Calculated properties

At the HISS level, a sheet of ordered In0.25Ga0.75Se0.875S0.125 (Cm, no. 8) (2 layers) shows a theoretical E_g^dir of 2.744 eV.
At the BEEF-vdW level, Y4ZnPdAu2Al8 (Cm, no. 8) shows a near-Fermi-level density of states (DOS, window half-width ≈ 0.4 eV) of 0.385 states/eV per atom.